DFT results

Crystal; Symmetry; Case; Functional; Remark; Result
clean (0001) facet of Ru; -; reaction Si(nPr)Cl3 → SiC3H7* + Cl* + Cl* + Cl* (Si(nPr)Cl3 = trichloro(propyl)silane), 10 Pa gas pressure, 1.01 nm² cell; transition-state theory on rev-vdW-DF2//r²SCAN+rVV10; "this method missed its lab check on sticking probabilities; with estimated vibrations"; log k (base 10, k in s⁻¹) for the surface reaction from the adsorbed state at 250 °C 7.1
the gas-phase dissociative electron attachment e⁻ + Mo(NtBu)2(NH2)2 → Mo(NtBu)(NH2)2⁻ + NtBu; -; -; B2GP-PLYP-D3(BJ)//ωB97X-D3(BJ); not checked against measurements; 0 K thermochemical threshold energy 4.67 eV
beta-N4Si3; P63/m; N self-interstitial, charge state -3, C_3h symmetry; r2SCAN meta-GGA; -; "average distance between the defect N atom and 3 neighboring Si atoms 1.741 Å; total spin magnetic moment 0 Bohr magnetons"
clean amorphous InGaZnO4; -; "surface Zn atom (bonded to 3 O, and to O of the adsorbate; 1.6 Å below the adsorbate-free surface's top heavy atom) beside intact adsorbed H2O, coverage = 0.86/nm2"; PBEsol ΔSCF on r²SCAN+rVV10 geometries; "its lab check passed, but had no case like this; one small patch, and a learned potential made the glass; its calibration, in a metal, may not carry over; at best metastable, as a reacted form is lower"; Zn 2p3/2 core-level binding energy (CLBE, from the surface's pre-adsorption vacuum level, aligned to one measured peak) 1027.45 eV
RuAl(110) slab with one Ga atom substituted at the Al site 2.1 Å below its Al/Ru-terminated surface; -; -; BEEF-vdW on rescaled rev-vdW-DF2 geometries; the same calculation in rev-vdW-DF2 missed its lab check on pure metals; "substitution energy of Ga for Al (Ga referenced to gas-phase GaH3 minus 3/2 H2, Al to solid Al) -0.59 eV; segregation energy E_seg with respect to the same type of site at a depth of 4.2 Å (negative if this site is favoured) 0.02 eV"
magnesium at the coincidence-lattice interface of copper (111) with the oxygen-terminated (0001) face of α-quartz SiO2; -; one impurity atom per 0.66 nm², near-coincidence match of 4:1 surface cells, in-plane rotation 0°, misfit accommodated by straining SiO2 2.8% and 2.8%; RPBE; "the same calculation in r2SCAN missed its lab check; an idealized interface, with no sites tried inside the SiO2; the conductor would break within itself first; the bare oxygen-rich face may have a lower form"; effect of solute on work of separation, per solute atom, Rice-Wang (positive = cohesion-enhancing, negative = embrittling), Cu-side fracture surface carrying the solute 2.04 eV
MgCl2(10-14) facet; -; reaction Mg(CO)* + 2 Cl* → Mg vacancy + MgCl2(CO)(g) at a top Mg atom (originally bonded to 5 Cl), 1.56 nm² surface cell; rev-vdW-DF2//r²SCAN+rVV10; not checked against measurements; etch product desorption energy 3.03 eV
sapphire (Al2O3); -; Fe replacing Al, charge +2, spin 3/2, about C3 symmetry, nucleus: O with 3 Al at 1.90 to 2.03 Å and 1 Fe at 1.91 Å, 1.91 Å from the atom with the most spin, mean of 3 alike; PBEsol on HSE06 geometries; -; "¹⁷O Fermi contact term -1.49 MHz; uniaxial hyperfine constant b of the oxygen-17 nucleus (A∥ = a + 2b) 2.59 MHz; CQ(¹⁷O) -4.63 MHz; net spin within the atom's Voronoi cell 0.009 electrons"